At the PBEsol ΔSCF on r2SCAN geometries level, the sulfur-fluorine pair (S(O)–F(i)) in monoclinic HfO2 (P2_1/c) (charge -1, on the O site with 3 Hf at 2.04 to 2.14 Å, atom: Hf with 6 O at 2.04 to 2.38 Å, 1 F at 2.14 Å and 1 S at 2.41 Å, 2.1 Å from the defect) (remark: such values missed their lab check, which had only other elements; the frozen core may make Hf's shifts 10 to 20% too large) shows a Hf 4f BE shift vs. pristine crystal of -0.50 eV.